Calculated properties

Crystal & Case & Method & Remark & Result \\
\hline
the reaction SiH2N(CH3)2* → N(CH3)2* + SiH2* on Co/Si-terminated CoSi(100) & - & harmonic transition-state theory on rev-vdW-DF2 & this method missed its lab check on barriers; further bonds break past the saddle & log10 of the rate constant of the forward reaction in s⁻¹ at 200 °C 1.3; log10 of the rate constant of the forward reaction in s⁻¹ at 300 °C 3.6; log10 of the rate constant of the forward reaction in s⁻¹ at 400 °C 5.3; log10(k$_{rev}$/s⁻¹) at 300 °C, per site at unit coverages 5.4 \\
the reaction IrO2* → IrO* + O* on Ir(211) & - & harmonic transition-state theory on optB88-vdW//rev-vdW-DF2 & the same calculation in rev-vdW-DF2 missed its lab check on barriers & log10 of the rate constant of the forward reaction in s⁻¹ at 200 °C 9.5; log10 of the rate constant of the forward reaction in s⁻¹ at 300 °C 10.2; log10 of the rate constant of the forward reaction in s⁻¹ at 400 °C 10.6; log10(k$_{rev}$/s⁻¹) at 300 °C, per site at unit coverages 1.7 \\
the reaction CH3C(C)CHC(C)CH2* + O* → CH3C(C)CHC(C)CH* + OH* on Ru(0001) & - & harmonic transition-state theory on r2SCAN+rVV10//rev-vdW-DF2 & the same calculation in rev-vdW-DF2 missed its lab check on barriers & log10 of the forward rate coefficient in s⁻¹ per surface site at 200 °C, for unit coverages of the reactants -5.6; log10 of the forward rate coefficient in s⁻¹ per surface site at 300 °C, for unit coverages of the reactants -2.3; log10 of the forward rate coefficient in s⁻¹ per surface site at 400 °C, for unit coverages of the reactants 0.0; log10(k$_{rev}$/s⁻¹) at 300 °C, per site at unit coverages 5.7 \\
the reaction MoCp(CO)2(NO)* → MoCp(CO)(NO)* + CO* on Mo(110) precovered with 1.1 (Cp) per nm² & 1.75 nm² cell & harmonic transition-state theory on optB88-vdW//rev-vdW-DF2 & the same calculation in rev-vdW-DF2 missed its lab check on clean surfaces' barriers; it may split as it lands; the barrier may be too high, as the path starts above the reactants' lowest state; may be too fast, as any rise to the separated fragments isn't counted & log10 of the rate constant of the forward reaction in s⁻¹ at 200 °C 5.5; log10 of the rate constant of the forward reaction in s⁻¹ at 300 °C 6.9; log10 of the rate constant of the forward reaction in s⁻¹ at 400 °C 7.8 \\
Langmuir–Hinshelwood step cyclo[C(C)CHCHCHCH](a) + O(a) → cyclo[C(C)CCHCHCH](a) + OH(a) over Rh(211) & - & harmonic transition-state theory on r2SCAN+rVV10//rev-vdW-DF2 & the same calculation in rev-vdW-DF2 missed its lab check on barriers; the slab's lower magnetic state isn't used & log10 of the forward rate coefficient in s⁻¹ per surface site at 200 °C, for unit coverages of the reactants -1.1; log10 of the forward rate coefficient in s⁻¹ per surface site at 300 °C, for unit coverages of the reactants 1.4; log10 of the forward rate coefficient in s⁻¹ per surface site at 400 °C, for unit coverages of the reactants 3.1; log10(k$_{rev}$/s⁻¹) at 300 °C, per site at unit coverages 0.5 \\
elementary step NbCl$_{5}$* + * → NbCl$_{4}$* + Cl* on NbSi$_{2}$(10$\bar{1}$2) with Si termination & - & harmonic transition-state theory on r2SCAN+rVV10//rev-vdW-DF2 & the same calculation in rev-vdW-DF2 missed its lab check on barriers; the surface itself rearranges; it probably has a faster way to split & log10 of the rate constant of the forward reaction in s⁻¹ at 200 °C 12.4; log10 of the rate constant of the forward reaction in s⁻¹ at 300 °C 12.5; log10 of the rate constant of the forward reaction in s⁻¹ at 400 °C 12.6; log10(k$_{rev}$/s⁻¹) at 300 °C, per site at unit coverages 5.5; reactive sticking coefficient at 300 °C (log10) 0.0 \\
dissociation of adsorbed CH$_{4}$ into adsorbed CH$_{3}$ and H on the Hf/N-terminated HfN(100) surface & - & harmonic transition-state theory on optB88-vdW//rev-vdW-DF2 & the same calculation in rev-vdW-DF2 missed its lab check on barriers; the program warned about an electronic state & log10 of the rate constant of the forward reaction in s⁻¹ at 200 °C -0.6; log10 of the rate constant of the forward reaction in s⁻¹ at 300 °C 1.6; log10 of the rate constant of the forward reaction in s⁻¹ at 400 °C 3.1; log10(k$_{rev}$/s⁻¹) at 300 °C, per site at unit coverages -2.3 \\
dissociation of SiCl$_{3}$N(CH$_{3}$)$_{2}$* into SiCl$_{2}$N(CH$_{3}$)$_{2}$* and Cl* on Si-terminated hexagonal MoSi$_{2}$(10$\bar{1}$1) & - & harmonic transition-state theory on RPBE//rev-vdW-DF2 & the saddle is mainly another motion than the bond's breaking; the reactant is unbound in this method, so this means little & log10 of the rate constant of the forward reaction in s⁻¹ at 200 °C -2.0; log10 of the rate constant of the forward reaction in s⁻¹ at 300 °C 0.2; log10 of the rate constant of the forward reaction in s⁻¹ at 400 °C 1.8 \\